| Formula | Symmetry | Case | Theory | Result |
|---|---|---|---|---|
| IrAgSi2 | Pmn21 | (100) surface, 3.6 Å film | PBEsol | average nearest-neighbor distance 2.402 Å; film thickness (nucleus to nucleus) 2.515 Å; min. internuclear distance 2.357 Å |
| InGaNAs (11-20) | #156 | t_film = 7.5 Å | PBEsol | average nearest-neighbor distance 2.072 Å; film thickness (nucleus to nucleus) 6.780 Å; min. internuclear distance 1.838 Å |
| L12 La3In | Pm-3m | (111) surface, 14.7 Å film | PBE | average nearest-neighbor distance 3.464 Å; film thickness (nucleus to nucleus) 11.70 Å; min. internuclear distance 3.398 Å |
| rocksalt niobium monocarbide (001) | #225 | t_film = 11.2 Å | PBE | average nearest-neighbor distance 2.185 Å; film thickness (nucleus to nucleus) 9.083 Å; min. internuclear distance 2.102 Å |
| low cristobalite (silica) | - | (001) slab, t_film = 8.8 Å | PBEsol | average nearest-neighbor distance 1.592 Å; film thickness (nucleus to nucleus) 7.902 Å; min. internuclear distance 1.524 Å |
| RuCuAl4 (100) | #97 | t_film = 11.9 Å | r2SCAN | average nearest-neighbor distance 2.478 Å; film thickness (nucleus to nucleus) 9.951 Å; min. internuclear distance 2.413 Å |
| 1T-chromium ditelluride | - | nanosheet, 2L | rev-vdW-DF2 | average nearest-neighbor distance 2.684 Å; thickness t measured between outermost atomic centres 9.296 Å; mean layer spacing 6.115 Å |
| 1T-titanium ditelluride | #164 | nanosheet, 1L | PBE+D3(BJ) | average nearest-neighbor distance 2.760 Å; thickness t measured between outermost atomic centres 3.525 Å; a 3.679 Å |